r2SCAN+SOC predicts that a (10-10) slab of Y6GaSn2 (P-62m, no. 189) (7.1 Å film) (remark: doubtful: it includes the strain energy of another functional's geometry) has a surface energy σ of 1.08 J/m².
DFT (PBEsol) gives a (001) slab of Y2GeSb (Cmcm, no. 63) (8.2 Å film) a surface energy σ of 1.15 J/m².
DFT (PBEsol) gives the (110) surface of Co2Pt3 (I4/mmm) (7.6 Å film) a surface energy σ of 2.54 J/m².
HSE06 hybrid DFT predicts that a (100) slab of CaYAgS3 (P2_1/m, no. 11) (21.9 Å film) has a surface energy σ of 0.84 J/m².
optB88-vdW gives a (100) slab of Sr2As (I4/mmm, no. 139) (4.8 Å film) (remark: doubtful: it includes the strain energy of another functional's geometry) a surface energy σ of 0.42 J/m².
MACE-MPA-0 (machine-learned potential) predicts that a (10-11) slab of IrRh2In4 (R-3m, no. 166) (7.7 Å film) has a surface energy σ of 1.08 J/m².
DFT (PBEsol) gives a (11-20) slab of MgZnIn (P-6m2, no. 187) (13.9 Å film) a surface energy σ of 0.69 J/m².
HSE12s gives a (10-10) slab of ZrCoC (P-62m, no. 189) (5.1 Å film) (remark: doubtful: it includes the strain energy of another functional's geometry) a surface energy σ of 2.16 J/m².
BLYP gives a (010) slab of LaCoN3 (C2/m, no. 12) (6.0 Å film) (remark: doubtful: it includes the strain energy of another functional's geometry) a surface energy σ of 0.68 J/m².
r2SCAN meta-GGA predicts that a (10-11) slab of Sc4Pt2Ag (R-3m, no. 166) (11.8 Å film) (remark: doubtful: it includes the strain energy of another functional's geometry) has a surface energy σ of 1.47 J/m².
BLYP+D3 predicts that a (100) slab of LiCl2 (P-1, no. 2) (17.5 Å film) (remark: doubtful: it includes the strain energy of another functional's geometry) has a surface energy σ of 0.27 J/m².
r2SCAN+rVV10 predicts that a (100) slab of SrCuCrAs2 (I-4m2, no. 119) (4.0 Å film) (remark: doubtful: it includes the strain energy of another functional's geometry) has a surface energy σ of 0.90 J/m².
DFT-LDA predicts that a (110) slab of Al2SbBi (I-42d, no. 122) (17.7 Å film) (remark: doubtful: it includes the strain energy of another functional's geometry) has a surface energy σ of 0.64 J/m².
MACE-MPA-0 (machine-learned potential) gives the (101) surface of Co8Sn (I4/mmm) (9.7 Å film) a surface energy σ of 2.08 J/m².
PET-OMAD-S (machine-learned potential) predicts that the (010) surface of InAlN2 (Pna21) (10.0 Å film) has a surface energy σ of 1.83 J/m².
sX-LDA gives a (110) slab of K4AgCl5 (I4, no. 79) (13.5 Å film) (remark: doubtful: it includes the strain energy of another functional's geometry) a surface energy σ of 0.27 J/m².